Si(100)-(2×1) with two F atoms per dimer, one at each end, surface Si atom (bonded to 3 Si, and to Cl of the adsorbate; 1.5 Å below the adsorbate-free surface's top heavy atom) beside reacted HfCl4 (split into Cl3FHf (with F from the slab, on F) and Cl (on Si)), 0.85 nm⁻² coverage by r2SCAN+rVV10 (remark: other products may be lower) → smallest bonded Si–Si distance 2.35 Å, upper end of the Si–Si bond-length range 2.41 Å, substrate–adsorbate bond distance d(Si–Cl) 2.05 Å